| crystal | symmetry | case | method | remark | result |
|---|---|---|---|---|---|
| hydrolysis of the Ge–O bond of GeH3-OH in aqueous solution | - | associative reaction in pure water with 3 more waters included explicitly | ωB97M-V/SMD//B3LYP-D4 | this method missed its lab check | gas-phase ΔEel part of the activation Gibbs energy at 25 °C 77.0 kJ/mol; continuum solvation correction ΔΔG_solv to the free-energy barrier at 25 °C -12.2 kJ/mol; zero-point component ΔE_ZPE of the Gibbs activation energy at 25 °C -5.2 kJ/mol; thermal enthalpy component of the free energy barrier at 25 °C -2.8 kJ/mol; -TΔS term in the Gibbs free energy barrier at 25 °C 42.9 kJ/mol |
| the aqueous cleavage of the Si-N bond of SiF3-N(CH3)2 (a cluster model of SiCN) by water | - | 3 further explicit waters, in pure water, associative path | r2SCAN-D4/SMD//B3LYP-D4 | this method missed its lab check; in ωB97M-V/SMD it lies below a neighboring minimum, so is no barrier from that side; a structure keeps a stray imaginary mode | TS2 free energy referenced to the free reactants (H-transfer step, T = 25 °C) 15.0 kJ/mol |
| otherwise clean AlN(10-10) | - | reaction GaCl2* → GaCl* + Cl* (decomposition of an adsorbed fragment; the group's Cl moves to a surface Al atom that is three or more bonds from its site, and its Ga atom bonds to a surface N atom that is two bonds from its site) at two bonded surface atoms (Al-H and N-GaCl2), 1.23 nm² cell | transition-state theory on HSE06-D3(BJ)//r2SCAN+rVV10 | r2SCAN+rVV10 missed its lab check on barriers; the surface rearranged as it relaxed | log₁₀ k from the initial state at 1100 °C, with k in s⁻¹ 12.0; log₁₀ k from the initial state at 1350 °C, with k in s⁻¹ 12.1; log₁₀ k from the initial state at 1600 °C, with k in s⁻¹ 12.1 |
| amorphous phase of In-Ga-Zn-O with 2:3:1 cation stoichiometry | - | In atom (with a share of the trapped electrons; neighbours O at 2.08, 2.22, 2.25 and 2.56 Å; nearest metal Ga at 2.68 Å; 5.34 Å from the defect) at interstitial H (charge -1; as a hydroxyl; nearest metals Ga at 2.6 Å, Ga at 2.6 Å, Ga at 2.8 Å, Ga at 3.4 Å and Zn at 3.4 Å) | r²SCAN | not checked against measurements; a learned potential made the glass; it may ionize in a larger cell; metals trap two of the electrons, and in HSE06 such forms are almost never as stable as charge +1; without the cell's charged background, about 0.2 eV higher per unit of positive charge; with the core hole its sign may differ | initial-state In 1s binding energy relative to the average for indium in the defect-free film -0.12 eV; In 1s binding energy shift in the initial-state approximation, relative to the same atom without the defect -0.49 eV |
| HfZrO4 | Cmmm | Ce on Zr's site, with the pure elements as reservoirs | rev-vdW-DF2 with HSE06 band edges | not checked against measurements | defect formation energy at mid-gap 0.92 eV; favored charge state for the Fermi level at the gap center 0.00 e |
| outward F diffusion at Ru(10-11) | - | F areal density 1.5 nm⁻², from the energetically preferred site 2.15–4.3 Å below the surface to that in the top 2.15 Å | BEEF-vdW + harmonic transition-state theory on rescaled rev-vdW-DF2 geometries and vibrations | not checked against measurements; metastable, as a structure with a displaced host atom lies lower; the saddle leads to a state with a displaced host atom | log₁₀[k(200 °C)/s⁻¹] 7.6; log₁₀[k(300 °C)/s⁻¹] 8.6; log₁₀[k(400 °C)/s⁻¹] 9.3 |
| clean AlSb (110) facet | - | reaction Al(CH3)3(g) → Al(CH3)2* + CH3* (dissociative adsorption; Al(CH3)2 goes to the Sb atom and CH3 to the Al atom) at two bonded surface atoms (bare Al and bare Sb), 1.61 nm² simulation cell | r2SCAN+rVV10 | - | TS distance between the Al and Sb atoms that become bonded 2.63 angstrom; TS distance between the C and Al atoms that become bonded 1.99 angstrom; TS bond length of the Al–C bond that is cleaved 2.86 angstrom; lower bound on the magnitude of the imaginary frequency at the transition state 40 cm^-1 |
| wurtzite GaN with 8.33% Ca and 8.33% Si on the cation sublattice | - | uniform switching path through layered-hexagonal, (0001) film, ε_biax = -2%, one quasirandom Ga40Ca4Si4N48 cell | r2SCAN+rVV10 | not checked against measurements | switching barrier Eb 633.1 meV per formula unit; relative energy of the reversed state (initial state = 0, dopants not redistributed) -0.6 meV per formula unit; Ps = ΔP/2 along the c axis 140.7 μC/cm² |
| thermal ALD of Mo5Si3 on Si-terminated Mo5Si3(110) using MoOCl4 and then SiH2Cl2 | - | doses: 10 Pa for 2 s then 100 Pa for 10 s, with 5 s purges | a mean-field microkinetic model on r2SCAN+rVV10//rev-vdW-DF2 (worse than guessing on published processes) | this model missed its lab check; some by-products' volatility is assumed; saturation is unsure, as dense layers rebuild the surface; no growth of Mo5Si3, with solid SiO2 favoured; that may be false, as this functional puts deposition too far uphill | net per-cycle Mo growth at 100 °C 0.00 atoms/nm²; net per-cycle Si growth at 100 °C 0.00 atoms/nm²; net per-cycle Mo growth at 200 °C 0.00 atoms/nm²; net per-cycle Si growth at 200 °C 0.00 atoms/nm²; net per-cycle Mo growth at 300 °C 0.00 atoms/nm²; net per-cycle Si growth at 300 °C 0.00 atoms/nm² |
| CuI* → Cu* + I* on θ-CuAl2(001) (Al-terminated) with 21.9 Cu/nm² preadsorbed | - | periodic surface cell of 1.46 square nanometres | rev-vdW-DF2 | the layer has a lower arrangement that the search missed; the barrier may be far too high, as the path may not begin at the reactant's lowest pose; the surface itself rearranges; counts from the reactant's rearranged layer; the top may be too high, as its layer is in a higher form than the reactant's; the layer is metastable | breaking Cu-I bond distance at the TS 3.46 angstrom; absolute value of the transition-state imaginary frequency, frozen slab 20 cm^-1; Bader charge on the adsorbate in the transition state (net) -0.37 e; ZPVE correction to the forward barrier height 0.00 eV |
| ZrC | Fm-3m | Ta interstitial migration | PBEsol on r2SCAN geometries | not checked against measurements | 3D migration barrier 1.59 eV; solution energy at the highest saddle point, relative to bulk Ta 10.24 eV |
| pre-reactive complex in the gas-phase insertion reaction of MoF5 with SiF2 to give Mo(SiF3)F4 | - | 2S+1 = 2 | PBE0-D3(BJ)//ωB97X-D3(BJ) | not checked against measurements | enthalpy relative to the separated reactants at 298 K -57.0 kJ/mol |
| amorphous In-Ga oxide (In:Ga = 2:1) | - | O atom (bonded to 4 In; 2.99 Å from the defect) at an O vacancy (charge +2; the missing O was bonded to 2 In and 1 Ga; nearest metals Ga at 1.9 Å, In at 2.5 Å, In at 2.8 Å, In at 3.2 Å and In at 3.6 Å) | HSE06 on r2SCAN geometries | such values missed their lab check; a learned potential made the glass; includes a lasting rearrangement of the glass | NQCC C_Q for ¹⁷O -1.76 MHz |
| F-doped Σ9 (114)[1-10] symmetric tilt grain boundary in fcc Rh | - | dopant on Rh site, 3.26 dopant atoms/nm² | r2SCAN + Landauer transport | this method missed its lab check on pure metals' clean boundaries; the solute changed the boundary's structure; may not be converged | segregation-induced change in GB specific resistance 0.094 fΩ m²; resistance–area product (RA) 0.504 fΩ m²; average reflection probability R 54.4 %; Landauer conductance divided by cross-sectional area 1.080 ×10¹⁵ S/m² |
| SiO2 on Si0.5Ge0.5(001) strained to Si | - | Si dangling bond (backed by two Si and one Ge, a model of the Pb1 centre) with added H near the interface, 1.0 Å into the Si0.5Ge0.5 from interface 1 | r²SCAN | one site in one model; a lower structure may be missing; the same calculation in HSE06 missed its lab check | detachment energy of hydrogen as a free atom, with the charge state staying at 0 3.33 eV; binding energy of H in the p-type limit (EF at the Si0.5Ge0.5 VBM, free-atom reference, positive if bound) 3.33 eV; energy cost of removing the bound H as a free atom with EF at mid-gap of Si0.5Ge0.5 3.33 eV; binding energy relative to an isolated H atom with the Fermi level at the conduction band minimum of Si0.5Ge0.5 (positive = bound) 3.22 eV |
| near-interface O vacancy in Al2O3/GaN(0001) | - | depth 1.1 Å in a-Al2O3 from interface 2 with the N face (000-1) of GaN | r²SCAN | one site in one model; a nearby site is lower; a lower state of another sort isn't counted; a lower structure may be missing; the same calculation in HSE06 missed its lab check | Et − Ev (+2/+1), GaN 0.66 eV |